Calculated properties

Task: estimate the AM05 result for Mg<sub>3</sub>Hg<sub>3</sub>SeS<sub>5</sub> (Cm).
Answer: CBM effective mass 0.10 m_e

Q: What does PBE+D3(BJ) give for Bi2Sb2S3TeSe2 (Cm)?
A: The CBM effective mass is 0.17 m_e.

Task: estimate the PBE result for Cd<sub>3</sub>Mg<sub>5</sub>S<sub>5</sub>Se<sub>3</sub> (Cm).
Answer: CBM effective mass 0.20 m_e

Q: What does rev-vdW-DF2 give for a sheet of Hf<sub>3</sub>ZrSe<sub>6</sub>S<sub>2</sub>?
A: The CBM effective mass is 0.32 m_e.

Task: estimate the r²SCAN result for a sheet of Mo<sub>2</sub>Se<sub>3</sub>Te.
Answer: CBM effective mass 0.55 m_e

Task: estimate the revPBE+D3 result for Mg<sub>2</sub>SiGeO<sub>6</sub> (R3).
Answer: CBM effective mass 0.41 m_e

Q: What does PBEsol+D3 give for Al<sub>4</sub>As<sub>3</sub>P (P-43m)?
A: The CBM effective mass is 0.29 m_e.

Q: What does PBE give for Al<sub>4</sub>P<sub>3</sub>N (P-43m) (remark: doubtful)?
A: The CBM effective mass is 0.22 m_e.